Calculated properties

r2SCAN+rVV10 gives Cs2PaO3 (Cmcm) a bulk modulus B of 39 GPa.
r2SCAN+rVV10 gives Be₃Ge₂SiAs₆ (Pna2₁, No. 33) a bulk modulus B of 81 GPa.
r2SCAN gives Ag7Cu8Al16S32Br (Cmm2) a bulk modulus B of 77 GPa.
r2SCAN+rVV10 gives In₂WO₄ (P2₁2₁2₁, No. 19) a bulk modulus B of 12 GPa.
r2SCAN gives Ti₈AlSi₃ (P422, No. 89) a bulk modulus B of 140 GPa.
r2SCAN+rVV10 gives LiInSe₂ (P4̄m2, No. 115) a bulk modulus B of 38 GPa.
r2SCAN+rVV10 predicts that Li2MgSiTe4 (I-4) has a bulk modulus B of 29 GPa.
r2SCAN+rVV10 gives CsZr₁₂Si₁₂Te₈Se₄I (Cmmm, No. 65) a bulk modulus B of 54 GPa.
r2SCAN gives AgHfTi₂S₆ (P3̄1m, No. 162) a bulk modulus B of 52 GPa.
r2SCAN predicts that Hf₄TlGaPbN₂ (P3m1, No. 156) has a bulk modulus B of 111 GPa.
r2SCAN+rVV10 gives ScZr₃C₃ (P2/m, No. 10) a bulk modulus B of 163 GPa.
r2SCAN gives LiCa₂ICl₄ (P1̄, No. 2) a bulk modulus B of 14 GPa.
r2SCAN+U predicts that LiAlCr₂V₂O₈ (Imm2, No. 44) has a bulk modulus B of 172 GPa.
r2SCAN gives Mn₁₀AlSi₉N₂₀ (P1, No. 1) a bulk modulus B of 190 GPa.
r2SCAN predicts that CeMoO₄Cl (C2/m, No. 12) has a bulk modulus B of 65 GPa.
r2SCAN gives Hf₅Sn₄ (P6₃/mcm, No. 193) a bulk modulus B of 119 GPa.
r2SCAN predicts that Ta4MnAl7 (R-3m) has a bulk modulus B of 166 GPa.
r2SCAN gives La₆Pd₁₆Al₇ (Fm3̄m, No. 225) a bulk modulus B of 102 GPa.
r2SCAN predicts that Ti3GaGe2Sb2Te (P-4m2) has a bulk modulus B of 84 GPa.
r2SCAN predicts that RbTaN₂ (Pna2₁, No. 33) has a bulk modulus B of 54 GPa.
r2SCAN+U predicts that AuV2O6 (P-1) has a bulk modulus B of 32 GPa.
PBEsol predicts that Ca6Mg23 (Fm-3m) has a bulk modulus B of 32 GPa.
r2SCAN predicts that Tl₂AlF₅ (P4/mmm, No. 123) has a bulk modulus B of 34 GPa.
r2SCAN+rVV10 gives Ag(S₈)₂(AsF₆) (C2/c, No. 15) a bulk modulus B of 14 GPa.